Simulation summary

formula  space group  case  theory  remark  workfunction [eV]
CuY2Te  Cmcm, no. 63  (001) slab, 8.7 Å thick  GGA-PBEsol  -  3.29
AgAu  P-6m2, no. 187  (11-20) slab, 7.1 Å thick  GGA-PBEsol  -  4.80
Na2LiCoH6  -  (110) film, about 7 Å thick, with Cl for the outermost H  HSE  doubtful: this k-mesh is coarse for a metal  3.95
Zn4Sc3Si2  P-62m, no. 189  (10-10) slab, 11.1 Å thick  HSE  -  3.36
TeSe2  -  Cl substituting for Se in a sheet, 1 in 24  r²SCAN  doubtful  4.70
B2 AgSc  -  (110) slab, 12.0 Å thick  r²SCAN  -  3.66
Pd2Co  C2/m, no. 12  (100) slab, 19.4 Å thick  r²SCAN  -  4.61
WNb4Si3  I4/mcm, no. 140  (101) slab, 11.2 Å thick  r²SCAN  -  4.04
Fe9Ge  C2/m, no. 12  (010) slab, 6.0 Å thick  GGA-PBEsol  -  4.95
Sc6Se2S3  C2/m  (010) surface, 16.4 Å film  GGA-PBEsol  -  3.41
PtBa2  R-3m, no. 166  (11-20) slab, 13.5 Å thick  WC  -  2.28
Zr2TiVN4  R3m  (11-20) surface, 7.7 Å film  r²SCAN+D3(BJ)-ATM  -  3.02
Si2Te  -  bismuth at the tellurium position in a sheet, sublattice concentration 1/8  r²SCAN  -  4.13
AlCuIrZr  F-43m, no. 216  (110) slab, 4.4 Å thick  LDA  -  3.57
Pt3Mn  P63/mmc, no. 194  (0001) slab, 6.7 Å thick  GAM  -  4.97
Pd3Co2  R-3m, no. 166  (10-11) slab, 6.9 Å thick  GGA-PBEsol  -  4.93
SnAuSc  -  (10-10) slab, around 8 Å in thickness, indices relative to the ordered structure's axes  GGA-PBEsol  -  4.59
AlGaZn2Ca  Imm2, no. 44  (100) slab, 8.1 Å thick  HSE  -  3.89
CoTeS  -  phosphorus at the sulfur position in a sheet, sublattice concentration 1/12  r²SCAN+SOC  doubtful  4.55
Nb2CSTe  P3m1, no. 156  atomically thin sheet, 2 monolayers  rVV10  doubtful  5.97
Zn4PdPt  C2/m, no. 12  (100) slab, 12.2 Å thick  N12  -  3.56
Al2Au3  R-3m, no. 166  (0001) slab, 10.3 Å thick  OFR2  -  4.31
BiSc3Te2  Immm, no. 71  (001) slab, 12.4 Å thick  vdW-DF3-opt2  -  3.58
Zn6Ni5Mn  Immm, no. 71  (001) slab, 16.9 Å thick  HISS  -  4.33